With r²SCAN+SOC, we obtain for Au1 Rh1 Sb2 Ta12 (Pmm2) ((001) plane strained biaxially by +0.8%) a DOS within ~0.4 eV of E_F of 0.747 states/eV per atom, a strain energy per atom of 3.171 meV per atom and an average in-plane stress (tensile positive) of 3.484 GPa.

With HSEsol, we obtain for CuAg3Au3In5 (P3m1) a DOS within ~0.4 eV of E_F of 0.323 states/eV per atom.

With SevenNet-0 (machine-learned potential), we obtain for Ba1 Rh3 Sn2 (P6/mmm) (remark: without LO-TO splitting) a top zone-centre optical mode of 199 1/cm.

Calculations on Co4 Sb1 Sc5 (P4/mmm) (ferromagnetically ordered) with r2SCAN yield a DOS within ~0.4 eV of E_F of 0.457 states/eV per atom, a spin polarization P close to the Fermi level of 2.71 % and a maximum spin magnetic moment on a single atom of 1.278 μ_B.